With r2SCAN+rVV10//rev-vdW-DF2, we obtain for CH<sub>3</sub>CHO on the (110) surface of molybdenum (remark: the same calculation in rev-vdW-DF2 missed its lab check on binding energies) a harmonic free energy of adsorption at 10 Pa (200 °C) of -1.08 eV, a harmonic free energy of adsorption at 10 Pa (300 °C) of -0.81 eV and a harmonic free energy of adsorption at 10 Pa (400 °C) of -0.54 eV.